{"formula": "HfTi2Si2", "sg": "P4/mbm", "xc": "r2SCAN+SOC", "volume [Å³/atom]": 16.0}
{"formula": "MgCd4ZnTe6", "sg": "P3m1", "case": "Ag substituting for Cd (site 3 of 4), 1 in 12", "xc": "HSE06", "theoretical gap between filled and empty levels [eV]": 0.000}
{"formula": "VW2GeSi5", "sg": "Fmm2", "case": "(100) surface, 9.0 Å thick film", "xc": "HISS", "work function [eV]": 4.26}
{"formula": "RbKCa2Sb2", "sg": "P4mm", "case": "neutral Rb vacancy (V_Rb), 24-atom supercell, elemental reference states", "xc": "SOGGA11", "remark": "doubtful", "defect formation energy [eV]": 1.94}
{"formula": "LaPd2Ga", "sg": "P63/mmc", "case": "(11-20) surface, 11.0 Å thick film", "xc": "HSE06", "density of states within about 0.2 eV of the Fermi level [states/eV per atom]": 0.420}
{"formula": "Nb3IrPt2", "sg": "P4/mmm", "case": "(110) surface, 7.9 Å thick film", "xc": "HISS", "work function [eV]": 4.52}
{"formula": "Ca3PtZn8", "sg": "R-3m", "case": "In substituting for Zn (6-fold site), 1 in 32", "xc": "PET-OMAD-S (machine-learned potential)", "substitution energy [eV]": 0.24}
{"formula": "TiTaN", "sg": "P3m1", "case": "C substituting for N, 1 in 9", "xc": "r²SCAN", "density of states within about 0.4 eV of the Fermi level [states/eV per atom]": 0.281}
{"formula": "HfTiSb", "sg": "P4/nmm", "case": "neutral Hf vacancy (V_Hf), 24-atom supercell, elemental reference states", "xc": "LAK", "remark": "doubtful: it includes the strain energy of another functional's geometry", "defect formation energy [eV]": 1.47}
{"formula": "Fr2RbSb", "sg": "P63/mmc", "case": "(0001) surface, 12.0 Å thick film", "xc": "GGA-PBEsol", "remark": "doubtful: the gap is so narrow that the bands may be crossed or inverted", "theoretical smallest direct gap [eV]": 0.354}
{"formula": "Co2AlSi2", "sg": "P-3m1", "case": "Sb dopant on a Si site (Sb_Si), site fraction 1/18", "xc": "r²SCAN", "density of states within about 0.4 eV of the Fermi level [states/eV per atom]": 0.301}
{"formula": "Pb5Se2Te3", "sg": "I4/mmm", "case": "(100) surface, 6.7 Å thick film", "xc": "mBEEF", "remark": "doubtful: it includes the strain energy of another functional's geometry", "surface energy [J/m2]": 0.42}
{"formula": "PtBiAs", "sg": "P213", "xc": "LDA", "volume [Å³/atom]": 20.9}
{"formula": "AgCrO3F", "sg": "C2/m", "case": "sheet, 2 layers", "xc": "r2SCAN+rVV10", "cleavage energy [J/m2]": 0.62}
{"formula": "Ge2SeTe", "sg": "R3m", "case": "sheet, 2 layers", "xc": "rev-vdW-DF2", "cleavage energy [J/m2]": 0.57}
{"formula": "ZrNiSi", "sg": "Imm2", "case": "(100) surface, 9.8 Å thick film", "xc": "GGA-PBEsol", "density of states within about 0.2 eV of the Fermi level [states/eV per atom]": 0.742}
{"formula": "Hf2TiGe2", "sg": "P4/mbm", "case": "neutral interstitial N atom (N_i), 30-atom supercell, elemental reference states", "xc": "GGA-PBEsol", "defect formation energy [eV]": -3.30}
{"formula": "Y5N", "sg": "R-3m", "case": "(11-20) surface, 5.2 Å thick film", "xc": "HSEsol", "theoretical band gap [eV]": 0.00}
{"formula": "GaTeSiAs", "sg": "P3m1", "xc": "rev-vdW-DF2", "bulk modulus [GPa]": 29}
{"formula": "Al5GaSi6P6", "sg": "Cm", "xc": "r²SCAN", "volume [Å³/atom]": 20.5}
{"formula": "Pt2Zn3Sn2", "sg": "P63/mmc", "case": "neutral Zn interstitial, 42-atom cell, from the pure elements", "xc": "r2SCAN+SOC", "remark": "doubtful: it includes the strain energy of another functional's geometry", "defect formation energy [eV]": 1.39}
{"formula": "Zr3In", "sg": "P63/mmc", "case": "neutral In on the Zr site (In_Zr) (site 2 of 2), 32-atom host supercell, Zr-rich regime", "xc": "PET-OMat-S (machine-learned potential)", "defect formation energy [eV]": 1.12}
{"formula": "strontium carbonate", "sg": "P21/m", "xc": "SevenNet-l3i5 (machine-learned potential)", "bulk modulus [GPa]": 56, "expt.": "SrCO3 (strontianite, Pnma): bulk modulus 58 GPa (diamond-anvil direct volume measurement)"}
{"formula": "Ag2ClBr", "sg": "Fmm2", "case": "(010) surface, 5.9 Å film", "xc": "r²SCAN", "ionization energy [eV]": 6.22}
{"formula": "MnNiSe3", "sg": "R-3", "xc": "optB88-vdW", "remark": "not the ground state; doubtful: it includes the strain energy of another functional's geometry", "energy of formation [eV/atom]": -0.32}
{"formula": "TaGe", "sg": "P213", "case": "(001) surface, 10.2 Å film", "xc": "HSE06", "theoretical band gap [eV]": 0.00}
{"formula": "LaAu4", "sg": "I4/mmm", "xc": "r²SCAN", "lattice constant a [Å]": 6.652, "lattice constant c [Å]": 4.914, "density [g/cm³]": 14.16, "mean distance to the nearest neighbour [Å]": 2.775, "shortest distance between two atoms [Å]": 2.679}
{"formula": "ZrNb2WN4", "sg": "P3m1", "case": "(11-20) surface, 7.4 Å thick film", "xc": "BLYP", "density of states within about 0.2 eV of the Fermi level [states/eV per atom]": 0.507}
{"formula": "TiMnFePt", "sg": "F-43m", "case": "neutral Pt on the Fe site (Pt_Fe), 32-atom simulation cell", "xc": "r²SCAN", "density of states within about 0.4 eV of the Fermi level [states/eV per atom]": 0.440, "spin polarisation near the Fermi level [%]": 32.26, "net spin moment of the cell [μB]": 41.69, "largest spin moment on one atom [μB]": 3.728}
{"formula": "Mg2GeSiN4", "sg": "I-4", "xc": "GGA-PBEsol", "remark": "doubtful: it relaxed to a cell whose proportions differ from the given one's by over 8%", "volume [Å³/atom]": 11.2}
{"formula": "zinc oxide", "sg": "Pnma", "case": "(100) surface, 19.8 Å thick film", "xc": "r²SCAN", "ionization energy [eV]": 6.04, "expt.": "ZnO (P63mc): ionisation energy 7.3 eV (n-type, depends on adsorbed gases)"}
{"formula": "cadmium pyrophosphate", "sg": "P-1", "case": "neutral interstitial Li atom (Li_i), 44-atom simulation cell", "xc": "GGA-PBEsol", "theoretical widest gap near the Fermi level [eV]": 2.833, "theoretical gap between filled and empty levels [eV]": 0.000}